{"formula": "Ga4SnSb2Te", "sg": "I-42m", "case": "p-type conduction", "xc": "HSE06 with spin–orbit coupling", "thermoelectric power at 300 K and a carrier density of 1e+18 cm⁻³ [μV/K]": 397, "thermoelectric power at 300 K and a carrier density of 1e+19 cm⁻³ [μV/K]": 208, "thermoelectric power at 300 K and a carrier density of 1e+20 cm⁻³ [μV/K]": 72, "thermoelectric power at 300 K and a carrier density of 1e+21 cm⁻³ [μV/K]": 28}
{"formula": "In2O(AsO4)", "sg": "P-1", "case": "electrons", "xc": "r²SCAN with spin–orbit coupling", "thermoelectric power at 300 K and a carrier density of 1e+18 cm⁻³ [μV/K]": -491, "thermoelectric power at 300 K and a carrier density of 1e+19 cm⁻³ [μV/K]": -296, "thermoelectric power at 300 K and a carrier density of 1e+20 cm⁻³ [μV/K]": -119, "thermoelectric power at 300 K and a carrier density of 1e+21 cm⁻³ [μV/K]": -27}
{"formula": "Zn3Te2Se", "sg": "Cc", "case": "p-type conduction", "xc": "HSE06 with spin–orbit coupling", "thermoelectric power at 300 K and a carrier density of 1e+18 cm⁻³ [μV/K]": 448, "thermoelectric power at 300 K and a carrier density of 1e+19 cm⁻³ [μV/K]": 262, "thermoelectric power at 300 K and a carrier density of 1e+20 cm⁻³ [μV/K]": 112, "thermoelectric power at 300 K and a carrier density of 1e+21 cm⁻³ [μV/K]": 32}
{"formula": "Sr2ZnSbP", "sg": "Cmc21", "case": "holes", "xc": "HSE06 with spin–orbit coupling", "thermoelectric power at 300 K and a carrier density of 1e+18 cm⁻³ [μV/K]": 342, "thermoelectric power at 300 K and a carrier density of 1e+19 cm⁻³ [μV/K]": 158, "thermoelectric power at 300 K and a carrier density of 1e+20 cm⁻³ [μV/K]": 48}
{"formula": "CuNbO3", "sg": "C2/m", "case": "n-type conduction", "xc": "HSE06 with spin–orbit coupling", "thermoelectric power at 300 K and a carrier density of 1e+18 cm⁻³ [μV/K]": -741, "thermoelectric power at 300 K and a carrier density of 1e+19 cm⁻³ [μV/K]": -543, "thermoelectric power at 300 K and a carrier density of 1e+20 cm⁻³ [μV/K]": -344, "thermoelectric power at 300 K and a carrier density of 1e+21 cm⁻³ [μV/K]": -140}
{"formula": "CuAlTeSe", "sg": "I212121", "case": "n-type conduction", "xc": "HSE06 with spin–orbit coupling", "thermoelectric power at 300 K and a carrier density of 1e+18 cm⁻³ [μV/K]": -282, "thermoelectric power at 300 K and a carrier density of 1e+19 cm⁻³ [μV/K]": -114, "thermoelectric power at 300 K and a carrier density of 1e+20 cm⁻³ [μV/K]": -32}
{"formula": "orthorhombic SrHfO3", "sg": "Pnma", "case": "n-type conduction", "xc": "HSE06 with spin–orbit coupling", "thermoelectric power at 300 K and a carrier density of 1e+18 cm⁻³ [μV/K]": -488, "thermoelectric power at 300 K and a carrier density of 1e+19 cm⁻³ [μV/K]": -296, "thermoelectric power at 300 K and a carrier density of 1e+20 cm⁻³ [μV/K]": -134, "thermoelectric power at 300 K and a carrier density of 1e+21 cm⁻³ [μV/K]": -47}
{"formula": "tetragonal WSi2", "sg": "I4/mmm", "case": "p-type conduction", "xc": "HSE06 with spin–orbit coupling", "thermoelectric power at 300 K and a carrier density of 1e+18 cm⁻³ [μV/K]": 0, "thermoelectric power at 300 K and a carrier density of 1e+19 cm⁻³ [μV/K]": 0, "thermoelectric power at 300 K and a carrier density of 1e+20 cm⁻³ [μV/K]": 0, "thermoelectric power at 300 K and a carrier density of 1e+21 cm⁻³ [μV/K]": 1}
{"formula": "LaAg5F8", "sg": "I-4m2", "case": "holes", "xc": "HSE06 with spin–orbit coupling", "remark": "The holes are so heavy that they may hop rather than move in bands, which the calculation assumes", "thermoelectric power at 300 K and a carrier density of 1e+18 cm⁻³ [μV/K]": 765, "thermoelectric power at 300 K and a carrier density of 1e+19 cm⁻³ [μV/K]": 566, "thermoelectric power at 300 K and a carrier density of 1e+20 cm⁻³ [μV/K]": 368, "thermoelectric power at 300 K and a carrier density of 1e+21 cm⁻³ [μV/K]": 168}
{"formula": "Mg3CdO4", "sg": "Pmn21", "case": "holes", "xc": "r²SCAN with spin–orbit coupling", "thermoelectric power at 300 K and a carrier density of 1e+18 cm⁻³ [μV/K]": 737, "thermoelectric power at 300 K and a carrier density of 1e+19 cm⁻³ [μV/K]": 539, "thermoelectric power at 300 K and a carrier density of 1e+20 cm⁻³ [μV/K]": 342, "thermoelectric power at 300 K and a carrier density of 1e+21 cm⁻³ [μV/K]": 157}
{"formula": "YAgSn", "sg": "P63mc", "case": "p-type conduction", "xc": "r²SCAN with spin–orbit coupling", "remark": "The undoped crystal's own electrons and holes change the coefficient by 10 μV/K or more up to 10²⁰ per cm³ at 300 K, up to 10²⁰ at 600 K and up to 10²¹ at 900 K, and the second set's often at heavier doping and lower temperature too. Those values, of which some even have their sign reversed, hang on the overlap, and on giving electrons and holes the same relaxation time. r2SCAN can close a real gap. HSE06 gives these bands no gap", "thermoelectric power at 300 K and a carrier density of 1e+18 cm⁻³ [μV/K]": -15, "thermoelectric power at 300 K and a carrier density of 1e+19 cm⁻³ [μV/K]": -15, "thermoelectric power at 300 K and a carrier density of 1e+20 cm⁻³ [μV/K]": -15, "thermoelectric power at 300 K and a carrier density of 1e+21 cm⁻³ [μV/K]": 13}
{"formula": "cubic Y2O3", "sg": "Ia-3", "case": "p-type conduction", "xc": "HSE06 with spin–orbit coupling", "thermoelectric power at 300 K and a carrier density of 1e+18 cm⁻³ [μV/K]": 761, "thermoelectric power at 300 K and a carrier density of 1e+19 cm⁻³ [μV/K]": 562, "thermoelectric power at 300 K and a carrier density of 1e+20 cm⁻³ [μV/K]": 364, "thermoelectric power at 300 K and a carrier density of 1e+21 cm⁻³ [μV/K]": 162}
{"formula": "NaAlP2S6", "sg": "Fdd2", "case": "p-type conduction", "xc": "r²SCAN with spin–orbit coupling", "thermoelectric power at 300 K and a carrier density of 1e+18 cm⁻³ [μV/K]": 736, "thermoelectric power at 300 K and a carrier density of 1e+19 cm⁻³ [μV/K]": 538, "thermoelectric power at 300 K and a carrier density of 1e+20 cm⁻³ [μV/K]": 340, "thermoelectric power at 300 K and a carrier density of 1e+21 cm⁻³ [μV/K]": 145}
{"formula": "BeSnSb2", "sg": "I-42d", "case": "n-type conduction", "xc": "r²SCAN with spin–orbit coupling", "remark": "The undoped crystal's own electrons and holes change the coefficient by 10 μV/K or more up to 10¹⁹ per cm³ at 300 K, up to 10¹⁹ at 600 K and up to 10²⁰ at 900 K, and the second set's often at heavier doping and lower temperature too. Those values, of which some even have their sign reversed, hang on the gap, and on giving electrons and holes the same relaxation time. r2SCAN usually makes a gap too narrow. HSE06 gives these bands a gap of 0.37 eV", "thermoelectric power at 300 K and a carrier density of 1e+18 cm⁻³ [μV/K]": -84, "thermoelectric power at 300 K and a carrier density of 1e+19 cm⁻³ [μV/K]": -198, "thermoelectric power at 300 K and a carrier density of 1e+20 cm⁻³ [μV/K]": -77, "thermoelectric power at 300 K and a carrier density of 1e+21 cm⁻³ [μV/K]": -33}
{"formula": "C10H26O6P2Sn", "sg": "P-1", "case": "p-type conduction", "xc": "r²SCAN with spin–orbit coupling", "thermoelectric power at 300 K and a carrier density of 1e+18 cm⁻³ [μV/K]": 655, "thermoelectric power at 300 K and a carrier density of 1e+19 cm⁻³ [μV/K]": 456, "thermoelectric power at 300 K and a carrier density of 1e+20 cm⁻³ [μV/K]": 259, "thermoelectric power at 300 K and a carrier density of 1e+21 cm⁻³ [μV/K]": 77}
{"formula": "wurtz-kesterite Ag2CdSnS4", "case": "p-type conduction", "xc": "HSE06 with spin–orbit coupling", "thermoelectric power at 300 K and a carrier density of 1e+18 cm⁻³ [μV/K]": 570, "thermoelectric power at 300 K and a carrier density of 1e+19 cm⁻³ [μV/K]": 375, "thermoelectric power at 300 K and a carrier density of 1e+20 cm⁻³ [μV/K]": 196, "thermoelectric power at 300 K and a carrier density of 1e+21 cm⁻³ [μV/K]": 70}
{"formula": "CaIrIn4", "sg": "Pmma", "case": "n-type conduction", "xc": "r²SCAN with spin–orbit coupling", "remark": "The undoped crystal's own electrons and holes change the coefficient by 10 μV/K or more up to 10²¹ per cm³ at 300 K, up to 10²¹ at 600 K and up to 10²¹ at 900 K, and the second set's often at heavier doping and lower temperature too. Those values, of which some even have their sign reversed, hang on the overlap, and on giving electrons and holes the same relaxation time. HSE06 gives these bands no gap", "thermoelectric power at 300 K and a carrier density of 1e+18 cm⁻³ [μV/K]": 0, "thermoelectric power at 300 K and a carrier density of 1e+19 cm⁻³ [μV/K]": 0, "thermoelectric power at 300 K and a carrier density of 1e+20 cm⁻³ [μV/K]": 1, "thermoelectric power at 300 K and a carrier density of 1e+21 cm⁻³ [μV/K]": 3}
{"formula": "ZrS3", "sg": "P21/m", "case": "n-type conduction", "xc": "HSE06 with spin–orbit coupling", "thermoelectric power at 300 K and a carrier density of 1e+18 cm⁻³ [μV/K]": -526, "thermoelectric power at 300 K and a carrier density of 1e+19 cm⁻³ [μV/K]": -329, "thermoelectric power at 300 K and a carrier density of 1e+20 cm⁻³ [μV/K]": -143, "thermoelectric power at 300 K and a carrier density of 1e+21 cm⁻³ [μV/K]": -24}
{"formula": "NdOBr", "sg": "P4/nmm", "case": "p-type conduction", "xc": "DFT-HSE06", "thermoelectric power at 300 K and a carrier density of 1e+18 cm⁻³ [μV/K]": 616, "thermoelectric power at 300 K and a carrier density of 1e+19 cm⁻³ [μV/K]": 420, "thermoelectric power at 300 K and a carrier density of 1e+20 cm⁻³ [μV/K]": 239, "thermoelectric power at 300 K and a carrier density of 1e+21 cm⁻³ [μV/K]": 102}
{"formula": "α-V2O5", "case": "p-type conduction", "xc": "HSE06 with spin–orbit coupling", "thermoelectric power at 300 K and a carrier density of 1e+18 cm⁻³ [μV/K]": 695, "thermoelectric power at 300 K and a carrier density of 1e+19 cm⁻³ [μV/K]": 497, "thermoelectric power at 300 K and a carrier density of 1e+20 cm⁻³ [μV/K]": 300, "thermoelectric power at 300 K and a carrier density of 1e+21 cm⁻³ [μV/K]": 124}
{"formula": "SrZrSiO5", "sg": "C2/c", "case": "p-type conduction", "xc": "r²SCAN with spin–orbit coupling", "thermoelectric power at 300 K and a carrier density of 1e+18 cm⁻³ [μV/K]": 722, "thermoelectric power at 300 K and a carrier density of 1e+19 cm⁻³ [μV/K]": 524, "thermoelectric power at 300 K and a carrier density of 1e+20 cm⁻³ [μV/K]": 324, "thermoelectric power at 300 K and a carrier density of 1e+21 cm⁻³ [μV/K]": 121}
{"formula": "MgB9N", "sg": "R-3m", "case": "holes", "xc": "r²SCAN with spin–orbit coupling", "thermoelectric power at 300 K and a carrier density of 1e+18 cm⁻³ [μV/K]": 586, "thermoelectric power at 300 K and a carrier density of 1e+19 cm⁻³ [μV/K]": 389, "thermoelectric power at 300 K and a carrier density of 1e+20 cm⁻³ [μV/K]": 200, "thermoelectric power at 300 K and a carrier density of 1e+21 cm⁻³ [μV/K]": 60}
{"formula": "CaYCuSe3", "sg": "Cmcm", "case": "p-type conduction", "xc": "HSE06 with spin–orbit coupling", "thermoelectric power at 300 K and a carrier density of 1e+18 cm⁻³ [μV/K]": 448, "thermoelectric power at 300 K and a carrier density of 1e+19 cm⁻³ [μV/K]": 257, "thermoelectric power at 300 K and a carrier density of 1e+20 cm⁻³ [μV/K]": 111, "thermoelectric power at 300 K and a carrier density of 1e+21 cm⁻³ [μV/K]": 38}
{"formula": "hexagonal Rb3Sb", "sg": "P63/mmc", "case": "p-type conduction", "xc": "HSE06 with spin–orbit coupling", "thermoelectric power at 300 K and a carrier density of 1e+18 cm⁻³ [μV/K]": 757, "thermoelectric power at 300 K and a carrier density of 1e+19 cm⁻³ [μV/K]": 559, "thermoelectric power at 300 K and a carrier density of 1e+20 cm⁻³ [μV/K]": 362, "thermoelectric power at 300 K and a carrier density of 1e+21 cm⁻³ [μV/K]": 171}